First-principles data

Q: What does r²SCAN ΔSCF on r²SCAN+rVV10 geometries give for a C atom (in C4H12NSi; bonded to 2 H, N and C; one of 2 alike) of the adsorbed product of the step O-H* + SiH2(NEt2)2 → O-SiH2(NEt2)* + HNEt2 on hydroxyl-covered monoclinic ZrO2(-111) with a bridging OH density of 4.5 × 10¹⁴ cm⁻² (adsorbed at a surface density of 0.75 × 10¹⁴ per cm²) (remark: its lab check passed, but had no case like this; the product may have lower forms)?
A: The core-level C 1s binding energy (from the vacuum level of the adsorbate-free surface, calibrated to one measured line) is 290.69 eV.

Task: estimate the PBEsol ΔSCF on r²SCAN+rVV10 geometries result for a C atom (in C6H15O3Si; bonded to 2 H, O and C; one of 3 alike) of the adsorbed product of the step O-H* + Si(OEt)4 → O-Si(OEt)3* + EtOH on hydroxylated α-cristobalite SiO2(101) (single silanols, 4.9 OH/nm²) (adsorbed at a surface density of 0.61 × 10¹⁴ per cm²) (remark: its lab check passed, but had no case like this; the product may have lower forms).
Answer: core-level C 1s binding energy (from the vacuum level of the adsorbate-free surface, calibrated to one measured line) 292.14 eV

Task: estimate the RPBE ΔSCF on r²SCAN+rVV10 geometries result for a C atom (bonded to 3 H and C; C-C 1.51 Å) of intact adsorbed acetone on bare (110)-oriented molybdenum surface (adsorbed at a surface density of 0.89 × 10¹⁴ per cm²).
Answer: core-level C 1s binding energy (from the Fermi level, calibrated to one measured line) 284.60 eV

Q: What does r²SCAN ΔSCF on r²SCAN+rVV10 geometries give for a C atom (bonded to 3 H and Al) of intact adsorbed AlMe2Cl on bare (10-10) face of AlN (adsorbed at a surface density of 1.08 × 10¹⁴ per cm²) (remark: its lab check passed, but had no case like this; at best metastable, as a reacted form is lower)?
A: The core-level C 1s binding energy (from the vacuum level of the adsorbate-free surface, calibrated to one measured line) is 288.73 eV.

Q: What does PBEsol ΔSCF on r²SCAN+rVV10 geometries give for a C atom (in C5H6F3O2; bonded to H and 2 C) of reacted trifluoroacetylacetone (enol) (turned into C5H6F3O2 (with H from the slab, on Si)) on Si(100)-(2×1), with one H on each dimer atom (coverage 0.85 per nm²) (remark: its lab check passed, but had no case like this; other products may be lower)?
A: The core-level C 1s binding energy (from the vacuum level of the adsorbate-free surface, calibrated to one measured line) is 288.93 eV.

Task: estimate the RPBE ΔSCF on r²SCAN+rVV10 geometries result for a C atom (bonded to 2 H, C and Ga, and to Ti of the surface; one of 2 alike) of intact adsorbed GaEt3 on bare (100) face of TiN (adsorbed at a surface density of 0.86 × 10¹⁴ per cm²) (remark: its lab check passed, but had no case like this; the hole is probably overscreened in this small cell).
Answer: core-level C 1s binding energy (from the Fermi level, calibrated to one measured line) 284.64 eV

Q: What does r²SCAN ΔSCF on r²SCAN+rVV10 geometries give for a C atom (bonded to 2 H and 2 C; one of 2 alike) of intact adsorbed trimethyl(pyrrolidino)silane on a-Al2O3 with OH coverage of 7.2 nm⁻² (adsorbed at a surface density of 0.90 × 10¹⁴ per cm²) (remark: its lab check passed, but had no case like this; one small patch, and a learned potential made the glass; the surface is metastable, as it has a lower form; a bond of the surface opens)?
A: The core-level C 1s binding energy (from the vacuum level of the adsorbate-free surface, calibrated to one measured line) is 290.61 eV.

Q: What does r²SCAN ΔSCF on r²SCAN+rVV10 geometries give for a C atom (bonded to 2 H and 2 C; the lower in binding energy of 2 such; one of 2 alike) of gaseous hexane (isolated molecular species)?
A: The core-level C 1s binding energy (from the vacuum level, calibrated to one measured line) is 290.27 eV, the core-level C 1s binding-energy shift (relative to C bonded to 4 H in gaseous CH4) is -0.58 eV, the initial-state part of the C 1s shift (relative to C bonded to 4 H in gaseous CH4) is 0.30 eV and the final-state (screening) part of the C 1s shift (relative to C bonded to 4 H in gaseous CH4) is -0.88 eV.

Q: What does r²SCAN ΔSCF on r²SCAN+rVV10 geometries give for a C atom (in C2H5O; bonded to 2 H, O and C) of reacted Si(OEt)4 (split into C6H15O3Si (on W) and C2H5O (on W)) on bare (110)-oriented tungsten surface (adsorbed at a surface density of 0.88 × 10¹⁴ per cm²) (remark: its lab check passed, but had no case like this; other products may be lower)?
A: The core-level C 1s binding energy (from the Fermi level, calibrated to one measured line) is 286.33 eV.

Task: estimate the PBEsol ΔSCF on r²SCAN+rVV10 geometries result for a C atom (bonded to 2 C and O, and to Ta of the surface) of intact adsorbed hexafluoroacetylacetone (enol) on clean, distorted cubic TaN(100) surface (adsorbed at a surface density of 0.65 × 10¹⁴ per cm²) (remark: its lab check passed, but had no case like this; the thin slab distorts; the surface is metastable, as it has a lower form; the slab is probably too thin, so it may be 0.4 eV off).
Answer: core-level C 1s binding energy (from the Fermi level, calibrated to one measured line) 286.39 eV

Task: estimate the RPBE ΔSCF on r²SCAN+rVV10 geometries result for a C atom (bonded to O and Cr, and to Ni of the surface; one of 2 alike) of intact adsorbed Cr(CO)6 on bare (110) face of NiAl (adsorbed at a surface density of 1.08 × 10¹⁴ per cm²) (remark: its lab check passed, but had no case like this; at best metastable, as a reacted form is lower).
Answer: core-level C 1s binding energy (from the Fermi level, calibrated to one measured line) 285.40 eV

Task: estimate the PBEsol ΔSCF on r²SCAN+rVV10 geometries result for a C atom (bonded to H and 2 C, and to Si of the surface; one of 2 alike) of intact adsorbed CpH on bare CoSi2(111), ending in a Si-Co-Si trilayer (coverage 0.91 per nm²) (remark: its lab check passed, but had no case like this).
Answer: core-level C 1s binding energy (from the Fermi level, calibrated to one measured line) 283.93 eV

Q: What does HSE06 ΔSCF on r²SCAN+rVV10 geometries give for a C atom (in C3H9Si; bonded to 3 H and Si; one of 3 alike) of the adsorbed product of the step SiMe3Cl → SiMe3* + Cl* on bare monoclinic HfO2(-111) (coverage 0.76 per nm²) (remark: its lab check passed, but had no case like this; the product may have lower forms)?
A: The core-level C 1s binding energy (from the vacuum level of the adsorbate-free surface, calibrated to one measured line) is 289.12 eV.

Q: What does r²SCAN ΔSCF on r²SCAN+rVV10 geometries give for a C atom (bonded to H and 2 C, and to Ru of the surface) of intact adsorbed hexafluoroacetylacetone (enol) on bare (110) face of RuAl (adsorbed at a surface density of 1.00 × 10¹⁴ per cm²) (remark: its lab check passed, but had no case like this)?
A: The core-level C 1s binding energy (from the Fermi level, calibrated to one measured line) is 284.22 eV.

Task: estimate the r²SCAN ΔSCF on r²SCAN+rVV10 geometries result for a C atom (in C2H5; bonded to 2 H and C, and to 2 Ru of the surface) of the adsorbed product of the step ZnEt2 → ZnEt* + Et* on (2×2)-O/Ru(0001) (0.25 ML, hcp hollow) (adsorbed at a surface density of 0.99 × 10¹⁴ per cm²) (remark: its lab check passed, but had no case like this; the product may have lower forms).
Answer: core-level C 1s binding energy (from the Fermi level, calibrated to one measured line) 283.78 eV

Task: estimate the PBEsol ΔSCF on r²SCAN+rVV10 geometries result for a C atom (bonded to 2 H, C and Al; C-C 1.53 Å, C-Al 1.96 Å) of intact adsorbed AlEt3 on bare a-InGaZnO4 (adsorbed at a surface density of 0.86 × 10¹⁴ per cm²) (remark: its lab check passed, but had no case like this; one small patch, and a learned potential made the glass; at best metastable, as a reacted form is lower).
Answer: core-level C 1s binding energy (from the vacuum level of the adsorbate-free surface, calibrated to one measured line) 289.15 eV